YTaRu4Sn2 (space group #123) (temperature: 300) was studied in Boltzmann equation in r²SCAN (remark: without scattering by electrons), where its κ_l,avg at T = 300 K (r²SCAN) equals 12.3 W/(m K), its minimum over directions of the lattice thermal conductivity κ_l at 300 K from r2SCAN Boltzmann transport equals 10.46 W/(m K) and its κ_L anisotropy (max/min) at 300 K from the r²SCAN phonon BTE equals 1.26.

Within Boltzmann equation in r²SCAN, BeWN2 (space group #186) (temperature: 300) is found to have a κ_l,avg at T = 300 K (r²SCAN) of 42.6 W/(m K), a minimum over directions of the lattice thermal conductivity κ_l at 300 K from r2SCAN Boltzmann transport of 35.01 W/(m K), a κ_L anisotropy (max/min) at 300 K from the r²SCAN phonon BTE of 1.32, an average phonon broadening relative to mode frequency at 300 K from the BTE with the r2SCAN functional of 1.17 % and a ratio of coherence conductivity κ_c to total lattice thermal conductivity κ_L at 300 K (BTE with the r2SCAN functional) of 0.29 %.

Ti2Nb3Co4CuGe4Si (space group #119) (temperature: 300) was studied in Boltzmann equation in r²SCAN, where its κ_l,avg at T = 300 K (r²SCAN) equals 18.3 W/(m K), its minimum over directions of the lattice thermal conductivity κ_l at 300 K from r2SCAN Boltzmann transport equals 11.87 W/(m K), its κ_L anisotropy (max/min) at 300 K from the r²SCAN phonon BTE equals 1.81, its average phonon broadening relative to mode frequency at 300 K from the BTE with the r2SCAN functional equals 0.36 % and its ratio of coherence conductivity κ_c to total lattice thermal conductivity κ_L at 300 K (BTE with the r2SCAN functional) equals 1.42 %.

Within Boltzmann equation in r²SCAN, Zn3BeSe4 (space group #121) (temperature: 300) is found to have a κ_l,avg at T = 300 K (r²SCAN) of 15.2 W/(m K), a minimum over directions of the lattice thermal conductivity κ_l at 300 K from r2SCAN Boltzmann transport of 14.63 W/(m K), a κ_L anisotropy (max/min) at 300 K from the r²SCAN phonon BTE of 1.06, an average phonon broadening relative to mode frequency at 300 K from the BTE with the r2SCAN functional of 0.67 % and a ratio of coherence conductivity κ_c to total lattice thermal conductivity κ_L at 300 K (BTE with the r2SCAN functional) of 0.72 %.